r2SCAN+rVV10 gives a wurtzite-phase Al$_{0.75}$Y$_{0.25}$N (0001) layer between two grounded Ta-terminated TaC (111) contacts (t$_{FE}$ = 8 cation layers, ordered alloy (minority-cation zigzag chains), B1-TaC strained to match the FE, single domain, abrupt electrode/FE interfaces) (remark: the same calculation in HSE06 missed its lab check; the electrode is strained by up to 6.2%) an electron barrier (interface that the polarization points away from) of 0.90 eV, an electron barrier (interface that the polarization points toward) of 1.18 eV, a hole barrier (interface that the polarization points away from) of 2.40 eV and a hole barrier (interface that the polarization points toward) of 2.11 eV. r2SCAN predicts that Mo3Al (Pm-3n) (Cr3Si-type structure, in shear on (001) along [010], other stresses relaxed) has a volume change (at 1.4% shear strain) of 0.0 %, a volume change (at 3.5% shear strain) of 0.1 %, a volume change (at 7% shear strain) of 0.2 %, a volume change (at 10.5% shear strain) of 0.5 %, a volume change (at 14% shear strain) of 0.8 % and a volume change (at 17.5% shear strain) of 1.2 %. r2SCAN molecular dynamics gives the recoil ejection of Br from the surface of (001) face of monoclinic HfO$_2$, reconstructed while bare and then modified by replacing O with 2 Br at 0.9 per nm² (one trajectory with 6.005 eV imparted along the outward normal to the topmost atom, Br, held to the surface by 1 Br-Hf bond, 1.06 nm² surface cell at 0 K) (remark: the fragment may still share charge with the slab where its flight was stopped) a gain in potential energy (at 14.9 fs) of 0.68 eV, a gain in potential energy (at 30.66 fs) of 1.70 eV, a gain in potential energy (at 45.26 fs) of 2.45 eV, a gain in potential energy (at 63.26 fs) of 3.16 eV, a gain in potential energy (at 84.26 fs) of 3.76 eV and a gain in potential energy (at 111.26 fs) of 4.29 eV. transition-state theory on RPBE//r2SCAN+rVV10 gives the reaction O-Ti(OiPr)3* + H2O → O-Ti(OH)(OiPr)2* + iPrOH (co-reactant's ligand exchange; following O-H* + Ti(OiPr)4 → O-Ti(OiPr)3* + iPrOH; the grafted Ti is bonded to two O of the surface) on hydroxylated m-ZrO$_2$($\bar{1}$11) slab carrying 4.5 bridging OH groups per square nanometre (slab area 1.33 nm² per cell) (remark: r2SCAN+rVV10 missed its lab check on barriers) a log10 of the rate of crossing the barrier in s⁻¹ (from the gas at 1 Torr, per free site, 100 °C) of -10.6, a log10 of the rate of crossing the barrier in s⁻¹ (from the gas at 1 Torr, per free site, 200 °C) of -7.9, a log10 of the rate of crossing the barrier in s⁻¹ (from the gas at 1 Torr, per free site, 300 °C) of -6.2, a log10 of the rate of crossing the barrier in s⁻¹ (from the gas at 1 Torr, per free site, 400 °C) of -4.9, a log10 of the rate constant of crossing the barrier in s⁻¹ (from the adsorbed state, 100 °C) of -2.6 and a log10 of the rate constant of crossing the barrier in s⁻¹ (from the adsorbed state, 200 °C) of 0.4. ωB97X-D3(BJ) predicts that the transition state of the gas-phase ligand exchange In(CH3)3 + Si(CH3)3(N(CH3)2) → In(N(CH3)2)(CH3)2 + Si(CH3)4 (along the singlet reaction coordinate) has a In-C distance (breaking bond) of 2.36 Å, a In-C Mayer bond order (breaking bond) of 0.53, a Si-N distance (breaking bond) of 1.99 Å, a Si-N Mayer bond order (breaking bond) of 0.66, a In-N distance (forming bond) of 2.19 Å and a In-N Mayer bond order (forming bond) of 0.43. r2SCAN with HSE06 band edges gives a Pb dopant on a B site in zinc-blende boron monophosphide (using elemental reference phases for the atomic chemical potentials) (remark: not converged with the cell's size; not checked against measurements) a formation energy with Fermi level in mid gap of 6.50 eV and a most stable charge with Fermi level in mid gap of 1 e. r2SCAN ΔSCF on r2SCAN+rVV10 geometries predicts that an F atom (bonded to S, and to Al of the surface) of intact adsorbed SF4 on clean α-Al$_2$O$_3$(0001) (surface concentration Γ = 0.73 nm⁻²) (remark: not checked against measurements; partly dissociated, with a bond stretched by over 18%; at best metastable, as a reacted form is lower; less sure, as electrons probably drifted into a level that the hole pulls down) has a core-level F 1s binding-energy shift (relative to F bonded to S in gaseous SF4, 1.66 Å from its heavy neighbour) of -0.07 eV and a final-state (screening) part of the F 1s shift (relative to F bonded to S in gaseous SF4, 1.66 Å from its heavy neighbour) of -1.82 eV. HSE06 on r2SCAN+rVV10 geometries gives a 6-layer stack of BN in Ab Bc Ca Ab Bc Ab stacking (stacking notation starts at the bottom, capitals mark anions) (remark: not checked against measurements) a mean electrostatic potential at layer 2's atoms minus layer 1's (from the bottom) of 134.5 mV, a mean electrostatic potential at layer 3's atoms minus layer 2's (from the bottom) of 119.5 mV, a mean electrostatic potential at layer 4's atoms minus layer 3's (from the bottom) of 118.4 mV, a mean electrostatic potential at layer 5's atoms minus layer 4's (from the bottom) of 113.0 mV and a mean electrostatic potential at layer 6's atoms minus layer 5's (from the bottom) of -130.7 mV. HSE06 gives F on C's site next to Ge on Si's site in 4H-SiC (P63mc) (in its lowest form at each charge) (remark: not checked against measurements) a lowest principal value of the elastic dipole (positive if it expands the crystal) (charge 0) of -3.0 eV, a middle principal value of the elastic dipole (positive if it expands the crystal) (charge 0) of 15.8 eV and a highest principal value of the elastic dipole (positive if it expands the crystal) (charge 0) of 23.8 eV. PBEsol ΔSCF on r2SCAN+rVV10 geometries gives a C atom (in a molecule with no bond to the surface; bonded to H and 2 C; one of 5 alike) of intact adsorbed benzaldehyde on amorphous SiO$_2$ with 4.1 OH groups/nm² (surface concentration Γ = 0.69 nm⁻²) (remark: not checked against measurements; one small patch, and a learned potential made the glass; the surface is metastable, as it has a lower form; at best metastable, as a reacted form is lower) a core-level C 1s binding-energy shift (relative to C bonded to H and 2 C in gaseous benzaldehyde, a mean over 5 such atoms) of -0.56 eV. rev-vdW-DF2 gives an ordered monolayer of the amine C18H39N (R-NH2 → RNH2*, R = octadecyl) on bare Ag(111) (4.63 molecules per nm², 1 per cell) a number of gauche bonds in the tails of 0 per cell, a mean number of bonds to the surface of 1 per molecule and a bond length from the molecule's N to the surface's Ag of 2.51 Å. r2SCAN predicts that S trapped at a vacancy of Si in MoSi2 (I4/mmm) (S next to 5 Mo and 9 Si) (remark: not checked against measurements) has a binding energy of interstitial S to the vacancy (positive if they attract, without zero-point energy) of 7.25 eV and a binding energy of interstitial S to the vacancy (positive if they attract, with zero-point energy) of 7.27 eV. LAK on r2SCAN geometries predicts that an In atom (bonded to 5 O; 3.74 Å from the defect) at interstitial H (charge -1; as H on metal; nearest metals Zn at 1.9 Å, In at 2.0 Å, Zn at 2.1 Å, Zn at 2.8 Å and In at 3.3 Å) in a-InZnO (In:Zn = 2:1) (remark: such values missed their lab check, which had only other elements; a learned potential made the glass; usually not the lowest form at this charge) has a quadrupole coupling C_Q of ¹¹⁵In of 283 MHz. r2SCAN predicts that an O atom (bonded to 4 Zn; 3.14 Å from the defect) at an O vacancy (charge 0; the missing O was bonded to 2 In and 2 Zn; nearest metals Zn at 1.7 Å, In at 1.9 Å, In at 2.3 Å, Zn at 2.3 Å and Zn at 2.9 Å) in amorphous In-Zn oxide (In:Zn = 1:5) (remark: not checked against measurements; a learned potential made the glass; it may ionize in a larger cell; with the core hole its sign may differ) has an initial-state O 1s binding-energy shift (relative to its element's mean in the defect-free film) of -0.34 eV and an initial-state O 1s binding-energy shift (relative to the same atom without the defect) of 0.02 eV. r2SCAN+rVV10 predicts that a 5-atom Sb cluster on the bare RuO$_2$(110) surface (most stable structure located, not reacted with the substrate) (remark: this method missed its lab check; the slab's magnetism may be an artefact) has a binding energy per atom against isolated adatoms (positive if bound) of 0.40 eV, an energy to detach one atom as an isolated adatom of 0.49 eV, a binding energy per atom against free atoms (positive if bound) of 3.30 eV and an energy to split into adsorbed clusters of 3 and 2 atoms of 0.16 eV. r2SCAN+rVV10 predicts that a C atom (in C6H16HfN2; bonded to 2 H, N and C; one of 2 alike) of the adsorbed product of the step O-H* + O-Hf(NEtMe)3* → (O)2Hf(NEtMe)2* + HNEtMe (earlier: Hf(NEtMe)4 binds at O-H and loses NEtMe as HNEtMe) on amorphous InGaZnO$_4$ with 6.9 OH groups/nm² (surface concentration Γ = 0.86 nm⁻²) (remark: one small patch, and a learned potential made the glass; the surface is metastable, as it has a lower form; the product may have lower forms) has a shortest bond length C-H of 1.09 Å, a longest bond length C-H of 1.10 Å, a bond length C-N of 1.48 Å, a bond length C-C of 1.52 Å and a height above the adsorbate-free surface's top heavy atom of 0.2 Å.